Simulation summary

compound  symmetry  case  theory  remark  result
monoclinic HfO2  P21/c  Mg on Hf's site next to Si on Hf's site, charge -1, spin 1/2, about C1 symmetry, nucleus: Hf with 7 O at 2.00 to 2.26 Å, 2.2 Å from the atom with the most spin  r2SCAN on HSE06 geometries  this charge is never the stable one  Voronoi atomic spin population ρ -0.013 electrons
4H-carborundum  -  Fᵢ–B_C pair, 4H polytype, charge -1, spin 1/2, on the quasi-cubic site of C, about Cs symmetry, nucleus: Si with 3 C at 1.87 to 1.90 Å and 1 B at 1.91 Å, 1.91 Å from the atom with the most spin  HSE06  this charge is never the stable one  Voronoi atomic spin population ρ 0.046 electrons; PAW-sphere s spin population of the atom 0.003 electrons; p-projected spin magnetization within the atom's PAW sphere 0.017 electrons; Nd↑ − Nd↓ in the atom's PAW sphere 0.011 electrons
monoclinic zirconium(IV) oxide  -  F_O–F_O pair, charge +1, spin 1/2, on the O site with 3 Zr at a mean 2.09 Å and the O site with 3 Zr at a mean 2.09 Å, about C1 symmetry, nucleus: Zr with 7 O at 2.07 to 2.27 Å, 3.28 Å from the atom with the most spin  r2SCAN on HSE06 geometries  -  Voronoi atomic spin population ρ 0.118 electrons